Formula; Space group; Theory; ε_s
K2HfTeO6; Fm-3m; DFT-PBEsol; 17.4